Simulation summary

| crystal | symmetry | functional | remark | enthalpy of mixing ΔH_mix from the Cmmm end members WAlO4 and WAlS4 [meV per atom] |
|---|---|---|---|---|
| Al2O7SW2 | Imm2 | r²SCAN | doubtful: the cell and its end members may not have kept one structure | 209.3 |
| Al2O3S5W2 | Imm2 | rev-vdW-DF2 | doubtful: it includes the strain energy of another functional's geometry | 59.53 |